According to DFT (PBE), orthorhombic Zr3Ta3Sn4 [Amm2] has a crystallographic density Dx of 10.12 g/cm3, an average nearest-neighbor distance of 2.849 angstrom, an a-axis length of 3.708 angstrom, a lattice parameter b of 10.65 angstrom, a unit-cell parameter c of 10.73 angstrom and a first-shell ⟨d⟩ at the Sn site of 2.991 angstrom.
According to DFT (PBEsol), AlInAu2Sb4 [P222] has a crystallographic density Dx of 9.082 g/cm3, an average nearest-neighbor distance of 2.804 angstrom, an a-axis length of 3.125 angstrom, a lattice parameter b of 7.705 angstrom, a unit-cell parameter c of 7.767 angstrom and an average Au-site bond length (6 nearest neighbors) of 2.896 angstrom.
According to DFT (PBE), trigonal LiSbSeTe [P3m1] has a crystallographic density Dx of 5.306 g/cm3, an average nearest-neighbor distance of 2.905 angstrom, an a-axis length of 4.178 angstrom, a unit-cell parameter c of 6.941 angstrom and an average Li-site bond length (8 nearest neighbors) of 3.073 angstrom.
At the DFT (PBEsol) level, SiO2 [Ima2] shows a crystallographic density Dx of 1.838 g/cm3, an average nearest-neighbor distance of 1.626 angstrom and a shortest interatomic distance involving Si of 1.620 angstrom. In experiments on SiO2 (amorphous, fused quartz fiber), the density is 2.2 g/cm³.
At the DFT (PBE) level, hexagonal beryllium (Be) [P63/mmc] shows a crystallographic density Dx of 1.890 g/cm3, an average nearest-neighbor distance of 2.209 angstrom, an a-axis length of 2.267 angstrom, a unit-cell parameter c of 3.559 angstrom and an average Be-site bond length (12 nearest neighbors) of 2.238 angstrom. As measured, it has a density of 1.82 g/cm³ (hcp, 298 K) and a = 2.286, c = 3.584 Å (293 K).
At the r²SCAN+D3(BJ) level, trigonal Ge3S2Se4 [P-3m1] shows a crystallographic density Dx of 5.076 g/cm3, an average nearest-neighbor distance of 2.504 angstrom, an a-axis length of 3.531 angstrom, a unit-cell parameter c of 18.11 angstrom and an average Ge-site bond length (6 nearest neighbors) of 2.504 angstrom.
According to r2SCAN meta-GGA, trigonal AuGaSe2 [P-3m1] has a crystallographic density Dx of 8.630 g/cm3, an average nearest-neighbor distance of 2.704 angstrom, an a-axis length of 3.757 angstrom, a unit-cell parameter c of 6.684 angstrom and an average Se-site bond length (6 nearest neighbors) of 2.740 angstrom.
At the rev-vdW-DF2 level, hexagonal boron arsenide (BAs) [P-6m2] shows a crystallographic density Dx of 3.878 g/cm3, an average nearest-neighbor distance of 1.956 angstrom, an a-axis length of 3.388 angstrom and an average As-site bond length (3 nearest neighbors) of 1.956 angstrom. Experiment gives BAs (F-43m) a density of 5.22 g/cm³.
At the DFT (PBEsol) level, orthorhombic Cu3Au3Sn2 [Amm2] shows a crystallographic density Dx of 12.79 g/cm3, an average nearest-neighbor distance of 2.656 angstrom, an a-axis length of 4.338 angstrom, a lattice parameter b of 6.050 angstrom, a unit-cell parameter c of 10.09 angstrom and a first-shell ⟨d⟩ at the Cu site of 2.718 angstrom.
According to DFT (PBE), cubic Laves phase NbCo2 (-1.5% biaxial strain parallel to (001)) has a crystallographic density Dx of 9.379 g/cm3, an average nearest-neighbor distance of 2.477 angstrom, a minimum distance from Nb to its nearest neighbors of 2.751 angstrom, a largest Nb–ligand distance in the first coordination shell of 2.895 angstrom and a strain along the (001) plane normal of 1.471 %.
According to DFT (PBEsol), cubic Ge5C3 [P-43m] has a crystallographic density Dx of 5.795 g/cm3, an average nearest-neighbor distance of 2.080 angstrom, an a-axis length of 4.854 angstrom and an average Ge-site bond length (4 nearest neighbors) of 2.138 angstrom.
At the DFT (PBEsol) level, cubic Zr4Co7Ge6 [Im-3m] shows a crystallographic density Dx of 8.528 g/cm3, an average nearest-neighbor distance of 2.493 angstrom, an a-axis length of 7.788 angstrom and an average Zr-site bond length (12 nearest neighbors) of 2.779 angstrom.
According to DFT (PBEsol), hexagonal gallium(III) arsenide (GaAs) [P63/mmc] has a crystallographic density Dx of 6.378 g/cm3, an average nearest-neighbor distance of 2.662 angstrom, an a-axis length of 3.692 angstrom, a unit-cell parameter c of 6.379 angstrom and an average Ga-site bond length (6 nearest neighbors) of 2.662 angstrom. In experiments on GaAs (zinc-blende, F-43m), the density is 5.317 g/cm³ (X-ray density from lattice constant).
According to DFT (PBE), ZrMoSi2 [Pmmm] has a crystallographic density Dx of 6.255 g/cm3, an average nearest-neighbor distance of 2.654 angstrom, an a-axis length of 3.497 angstrom, a lattice parameter b of 3.992 angstrom, a unit-cell parameter c of 4.627 angstrom and an average Mo-site bond length (12 nearest neighbors) of 2.870 angstrom.
At the PBE+D3(BJ) level, hexagonal TaSSe [P-6m2] shows a crystallographic density Dx of 8.249 g/cm3, an average nearest-neighbor distance of 2.532 angstrom, an a-axis length of 3.360 angstrom, a unit-cell parameter c of 12.02 angstrom and an average Ta-site bond length (6 nearest neighbors) of 2.532 angstrom.
According to DFT (PBE), cubic LiCNi3 [Pm-3m] has a crystallographic density Dx of 6.101 g/cm3, an average nearest-neighbor distance of 2.035 angstrom, an a-axis length of 3.758 angstrom and an average Li-site bond length (12 nearest neighbors) of 2.657 angstrom.
According to DFT (PBEsol), orthorhombic TiIr2NbO8 [Imm2] has a crystallographic density Dx of 8.276 g/cm3, an average nearest-neighbor distance of 1.951 angstrom, an a-axis length of 6.651 angstrom, a lattice parameter b of 6.740 angstrom, a unit-cell parameter c of 5.847 angstrom and an average Ti-site bond length (6 nearest neighbors) of 1.976 angstrom.
At the DFT-LDA level, HfVNb2N4 [P2/m] shows a crystallographic density Dx of 9.703 g/cm3, an average nearest-neighbor distance of 2.135 angstrom, an a-axis length of 5.258 angstrom, a lattice parameter b of 3.050 angstrom, a unit-cell parameter c of 5.334 angstrom and a ∠(a, c) of the conventional cell of 109.4 degrees.
At the r2SCAN meta-GGA level, wurtzite indium(III) arsenide shows a crystallographic density Dx of 5.530 g/cm3, an average nearest-neighbor distance of 2.643 angstrom, an a-axis length of 4.311 angstrom, a unit-cell parameter c of 7.081 angstrom and an average As-site bond length (4 nearest neighbors) of 2.645 angstrom. When it is measured, a = 4.274 Å (wurtzite). When InAs (zincblende, F-43m) is measured, the density is 5.667 g/cm³.
At the DFT (PBEsol) level, thortveitite-type Ca2As2O7 [C2/m] shows a crystallographic density Dx of 3.603 g/cm3, an average nearest-neighbor distance of 1.800 angstrom, an a-axis length of 7.039 angstrom, a lattice parameter b of 9.309 angstrom, a unit-cell parameter c of 4.911 angstrom and a ∠(a, c) of the conventional cell of 101.6 degrees.
According to DFT (PBEsol), cubic Ti3Hg [Pm-3m] has a crystallographic density Dx of 8.429 g/cm3, an average nearest-neighbor distance of 2.883 angstrom, an a-axis length of 4.078 angstrom and an average Hg-site bond length (12 nearest neighbors) of 2.883 angstrom. When Ti3Hg (Pm-3m) is measured, a = 4.165 Å (Cu3Au type, high-temperature form).
At the PBE+D3(BJ) level, trigonal VMoSe3Te [P3m1] shows a crystallographic density Dx of 6.889 g/cm3, an average nearest-neighbor distance of 2.537 angstrom, an a-axis length of 3.342 angstrom, a unit-cell parameter c of 25.49 angstrom and an average V-site bond length (6 nearest neighbors) of 2.531 angstrom.
According to DFT (PBEsol), C14 SrMg2 [P63/mmc] has a crystallographic density Dx of 2.477 g/cm3, an average nearest-neighbor distance of 3.321 angstrom and an average Sr-site bond length (16 nearest neighbors) of 3.776 angstrom.
According to rev-vdW-DF2, trigonal WReSeTe3 [P3m1] has a crystallographic density Dx of 9.449 g/cm3, an average nearest-neighbor distance of 2.662 angstrom, an a-axis length of 3.535 angstrom, a unit-cell parameter c of 13.51 angstrom and an average Re-site bond length (6 nearest neighbors) of 2.615 angstrom.